Crystal & Symmetry & Functional & Bulk modulus [GPa] \\
\hline
tetragonal TcTa₄ & I4/m & r²SCAN & 226 \\
rhombohedral TiBrCl & R3m & r2SCAN+rVV10 & 21 \\